1. Rh-Pt-Zn compound RhPt5Zn6 in P2/m, #10, neutral Zn-site vacancy (next to 6 Pt, 2 Rh and 4 Zn), 24 atoms/cell: TM DOS near EF (about ±0.4 eV) 0.344 states/eV per atom
2. ordered Sn0.375Ge0.625 in Cm, #8, neutral Ge-site vacancy (site 2 of 5), 32 atoms/cell: r2SCAN meta-GGA DOS near EF (about ±0.4 eV) 0.171 states/eV per atom